bare TiN(100), reaction RuCp2 → C10H9Ru* + H* (by C-H scission, on the surface's metal atoms; RuCp2 = bis(cyclopentadienyl)ruthenium) at a full inhibitor layer of butanethiol (bound by BuSH → C4H9S* + ½ H2; 5.6 per nm²), 1.78 nm² cell, gas at 10 Pa by transition-state theory on optB88-vdW//r2SCAN+rVV10 (remark: not checked against measurements; from a constrained structure, not a true saddle; the final products' energy is unknown; the inhibitors move aside, over an unknown barrier; the reference layer relaxed to a lower form; with estimated vibrations) → log10(net TOF / s⁻¹) at 150 °C, without competing reactions -63.1, log10(net TOF / s⁻¹) at 250 °C, without competing reactions -51.0, log10(net TOF / s⁻¹) at 350 °C, without competing reactions -42.7
F-terminated α-Al₂O₃(0001) (15.3 F/nm²), reaction Al* + 3 F* + 3 Si(CH3)3(OCH3)(g) → Al vacancy + Al(OCH3)3(g) + 3 SiF(CH3)3(g) at a top Al atom (originally bonded to 3 O and 3 F), 1.37 nm^2 surface supercell by RPBE//r2SCAN+rVV10 (remark: r2SCAN+rVV10 missed its lab check on which materials etch) → overall reaction energy per removed atom 2.27 eV
CsCl-type RuSi(110) (Ru/Si-terminated) with an atomic P adlayer, cell cross-section 0.97 nm^2 by rev-vdW-DF2 → electron work function at a surface coverage of 1.0 nm⁻² 5.17 eV, adsorbate Bader charge, averaged over the adlayer, at 1.0 adsorbates/nm² -0.50 e, electron work function at a surface coverage of 4.1 nm⁻² 5.22 eV, adsorbate Bader charge, averaged over the adlayer, at 4.1 adsorbates/nm² -0.28 e, electron work function at a surface coverage of 6.2 nm⁻² 5.25 eV, adsorbate Bader charge, averaged over the adlayer, at 6.2 adsorbates/nm² -0.27 e
amorphous HfO₂ with 6.7 OH/nm², reaction OH* + triazole → C2H2N3* + H2O (triazole = 1,2,4-triazole), simulation cell cross-section 1.19 nm² by rev-vdW-DF2//r2SCAN+rVV10 (remark: r2SCAN+rVV10 missed its lab check on barriers; a lower path may exist; one patch of a glass that a learned potential made) → activation energy from the adsorbed state 0.65 eV, transition-state energy referenced to the reactants at infinite separation -0.66 eV
amorphous indium gallium zinc oxide with an atomic ratio of In:Ga:Zn = 3:1:1, In atom (bonded to 4 O; 3.91 Å from the defect) at interstitial H (charge -1; as H on metal; nearest metals In at 1.8 Å, In at 2.2 Å, Ga at 2.9 Å, In at 3.0 Å and Zn at 3.7 Å) by r2SCAN (remark: not checked against measurements; a learned potential made the glass; usually not the lowest form at this charge; includes a lasting rearrangement of the glass; without the cell's charged background, about 0.2 eV higher per unit of positive charge; with the core hole its sign may differ) → In 1s BE shift (initial state only) vs. mean In BE of the defect-free film 0.00 eV, In 1s binding energy shift without final-state effects, relative to the same atom in the absence of the defect 0.13 eV
(111)-oriented germanium in which every top surface atom carries one H atom, etch step (*Ge)3GeF + H2O(g) → (*Ge)2GeF(OH) + *GeH (H2O breaking the Ge-Ge back bond), supercell cross-section 1.25 nm² by r2SCAN+rVV10 → length of the newly formed Ge–O bond in the product 1.80 angstrom, length of the newly formed Ge–H bond in the product 1.55 angstrom
gas-phase DEA reaction Si(SiH₃)Cl + e⁻ → Si(SiH₃)⁻ + Cl by ωB97M-V//ωB97X-D3(BJ) (remark: not checked against measurements) → thermodynamic threshold energy at 0 K 2.75 eV
reaction Si₂H₅Cl(g) + e⁻ → SiH₂Cl(g) + SiH₃⁺(g) + 2e⁻, parent molecule: chlorodisilane by ωB97M-V//ωB97X-D3(BJ) (remark: not checked against measurements) → thermodynamic threshold energy at 0 K 11.26 eV
magnesium-doped ZrO₂ in the polar Pca2_1 phase, Mg on 3.12% of cation sites with compensating V_O on 1.56% of O sites, Zr₃₁MgO₆₃ SQS (one configuration), (001) film, in-plane strain 0% biaxial, single domain, long axis labelled 1, polarization axis labelled 3 with its sense taken from the fluorite parent by PBEsol (remark: not checked against measurements) → C44 76 GPa, C55 75 GPa, C66 110 GPa
methyl-terminated OSG (SiCOH) with Me/Si ≈ 0.33 (Si₃₀C₁₀O₅₅H₃₀ cell), one NH3 molecule, most stable location in one simulation box, center-to-nearest-atom distance in undisturbed glass: 2.8 Å, shortest contact: H···O 2.44 Å by PBE0-D3(BJ) on r2SCAN+rVV10 geometries (remark: not checked against measurements; the glass is a bond-switching model) → solution energy (relative to the free gas, negative if bound) -0.41 eV
Mo3Al (Pm-3n), interstitial H, another low site, H next to 4 Mo, 1.75 Å from the nearest ideal Mo site by r2SCAN (remark: rough, from a coarse k-mesh) → defect relaxation volume 3.5 Å³
gaseous MnCp(C2H4)(CO)2 by PBE0-D3(BJ) → dipole moment μ 2.88 D, energy of the highest occupied molecular orbital -6.57 eV, calculated HOMO-LUMO energy gap 6.24 eV, zero-point energy (ZPE) 416.3 kJ mol⁻¹, standard entropy S° at 298 K 434 J/(mol K), harmonic IR peak position of the most intense band 2040 cm^-1
Ga–N bond-breaking reaction with two HF in aqueous etching of GaN, modeled by the Ga(OH)₂(H₂O)-NHGa(OH)₂(H₂O) cluster, pathway with the new ligand coordinating to the metal first, 3 additional explicit waters, preformed etchant complex at 1 mol/L by PBE0-D3(BJ)/SMD//B3LYP-D4 (remark: this method missed its lab check; the change with temperature is unreliable; rough, as its top isn't a saddle; the metal has fewer neighbors than in many solids, so may react far more easily than its film; the metal may hold too few waters; ωB97M-V's barriers on metals are below measured ones; forms with a further bridge, which can be much lower, were left out) → log10 k (Eyring, per bond, k in s⁻¹, 80 °C, 1 M preassociated etchant) 3.8
short-circuited TiN(111)/Al₀.₆₇Sc₀.₃₃N(0001)/TiN(111) capacitor with a wurtzite film and Ti-terminated electrodes, 8 cation planes thick, ordered alloy with zigzag chains of the rarer cation, at -2% biaxial strain, rock-salt TiN strained to fit the film, abrupt single-domain model, planes counted from the interface that the polarization points away from by r2SCAN+rVV10 (remark: not checked against measurements; the electrode is strained by up to 7.5%) → N(EF) in cation plane 1 0.076 per eV per cation, N(EF) in cation plane 2 0.0072 per eV per cation, N(EF) in cation plane 3 0.00089 per eV per cation, N(EF) in cation plane 4 9.6e-05 per eV per cation, N(EF) in cation plane 5 0.00015 per eV per cation, N(EF) in cation plane 6 0.00065 per eV per cation
dehydrated amorphous SiO₂ surface exposing strained silicon atoms and bearing 1.4 free OH groups per square nanometer, C atom (bonded to 3 H and Si; C-Si 1.86 Å; one of 2 alike) of intact adsorbed SiMe3(OEt), adsorption density 0.69 nm⁻² by r2SCAN on r2SCAN+rVV10 geometries (remark: one small patch, and a learned potential made the glass; the surface is metastable, as it has a lower form) → Bader effective charge of carbon in the ground state -0.78 e, final-state Bader charge of C, including the core-hole charge -1.42 e, increase in the adsorbate's Bader electron population with the core hole (an overestimate of the charge transfer) 0.06, max–min spread in initial-state C 1s chemical shifts among like atoms 0.15 eV
wurtzite Al₀.₇₅Sc₀.₂₅N alloyed with Hf at 2.08% of the metal sites and C at 2.08% of the non-metal sites, stress-free, Al₃₅Sc₁₂HfCN₄₇ SQS supercell, one configuration by r2SCAN+rVV10 → average Born effective charge of N perpendicular to the c axis -2.73 e, mean c-axis Born effective charge of N -2.89 e, average Born effective charge of C perpendicular to the c axis -2.45 e, mean c-axis Born effective charge of C -3.72 e
the gas-phase reaction CH3N(CH3)CH2CHCH2 → HN(CH3)2 + CH2CCH2 by r2SCAN+rVV10//PBE0-D3(BJ) (remark: not checked against measurements) → reaction enthalpy ΔrH at T = 298 K 114.4 kJ mol⁻¹
an O vacancy with added 2 H near the interface of amorphous Al2O3 on amorphous InGaZnO4, 1.2 Å into the amorphous Al2O3 from interface 1 by HSE06 (remark: one site in one model; includes a wider rearrangement of the stack; a lower structure may be missing; the passivant doesn't stay bonded at the defect; its depth differs with its charge; not checked against measurements) → total energy gain from adding 2 free H atoms, charge state +2 throughout 4.67 eV, total energy gain from adding 2 free H atoms, with the Fermi level at the bottom of the conduction band of amorphous InGaZnO₄ 4.67 eV
amorphous indium gallium zinc oxide with an atomic ratio of In:Ga:Zn = 2:3:1, O atom (bonded to 1 In and 2 Ga; 3.56 Å from the defect) at an O vacancy holding one H (charge -1; as H on metal; the missing O was bonded to 1 In and 2 Ga; nearest metals Ga at 2.0 Å, In at 2.1 Å, Ga at 2.2 Å, Ga at 2.6 Å and Ga at 3.4 Å) by HSE06 on r2SCAN geometries (remark: such values missed their lab check; a learned potential made the glass; it may ionize in a larger cell; metals trap two of the electrons, and in HSE06 such forms are almost never as stable as charge +1) → ¹⁷O quadrupolar coupling constant C_Q 3.48 MHz
short-circuited TiB₂/wz-GaN/TiB₂ heterostructure (B-terminated electrodes, all layers (0001)-oriented), single-domain film of 8 cation layers, abrupt interfaces, AlB₂-type TiB₂ coherently strained to the film by PBEsol on r2SCAN+rVV10 geometries (remark: not checked against measurements; the electrode is strained by up to 5.2%; carriers spilled into the film in r2SCAN+rVV10, so barriers and fields reflect a pinned band edge, not the interface) → normal component of the electric field within the film (negative if directed against the polarisation) 7.3 MV/cm
reaction Rh(acac)(cod)* → Rh(acac)* + cod* on Rh(211) precovered with 11.2 H per nm², 1.78 nm² cell, acac: acetylacetonate, cod: 1,5-cyclooctadiene by RPBE//rev-vdW-DF2 (remark: a lower path may have been missed; only an estimate, as no saddle converged; the reactant is unbound in this method, so this means little) → transition-state energy relative to the adsorbed reactant 0.80 eV
amorphous indium gallium zinc oxide with an atomic ratio of In:Ga:Zn = 2:1:1, O atom (bonded to 1 In and 3 Zn at 1.94 to 2.18 Å), defect-free quenched configuration #3 by LAK on r2SCAN geometries (remark: such values missed their lab check; a learned potential made the glass) → ¹⁷O quadrupolar coupling constant C_Q -1.73 MHz
wurtzite-structure Al₀.₆₇Sc₀.₃₃N with 16.7% of its cation sites occupied by Y, (0001)-oriented film at -1% biaxial strain, single Al₂₄Sc₁₆Y₈N₄₈ special quasirandom structure by r2SCAN+rVV10 → cell volume per cation 25.00 Å³, axial ratio c/a 1.508, average internal cell parameter u, in units of c 0.4015, average in-plane stress (positive = tensile, negative = compressive) -2.1 GPa
amorphous indium gallium zinc oxide with an atomic ratio of In:Ga:Zn = 1:2:1, O atom (bonded to 1 In, 1 Ga and 1 Zn; 2.27 Å from the defect) at an O vacancy holding one H (charge -1; as H on metal; the missing O was bonded to 2 In and 1 Ga; nearest metals Ga at 1.6 Å, In at 1.9 Å, In at 2.3 Å, In at 3.2 Å and Zn at 3.3 Å) by r2SCAN (remark: such values missed their lab check; a learned potential made the glass; metals trap two of the electrons, and in HSE06 such forms are almost never as stable as charge +1) → ¹⁷O quadrupolar coupling constant C_Q 5.32 MHz, quadrupolar asymmetry parameter ηQ 0.67